First-principles data

NiF3, (11-20) film, about 10 Å thick, with H for the outermost F by DFT (r2SCAN) → largest spin moment on one atom 0.992 μB
ReCl2Br2 (Immm, no. 71) by r2SCAN+D3(BJ) → largest spin moment on one atom 1.200 μB
VSe2 (R3m) by HISS → largest spin moment on one atom 1.261 μB
K2OsBr6 (110) (C2/m, no. 12), 5.9 Å slab by hybrid DFT (HSE06) → largest spin moment on one atom 1.490 μB